Be8Li18O17 (space group C2) by r2SCAN -> average volume per atom 7.8 Å3/atom
Sn3Ti4FeO16 (space group Cmmm) by r²SCAN+U -> average volume per atom 11.1 Å3/atom
Al8NiAg7Te15I (space group P1) by HSEsol -> average volume per atom 29.2 Å3/atom
ZnMgS2 (space group R3m) by HSE06 -> average volume per atom 21.4 Å3/atom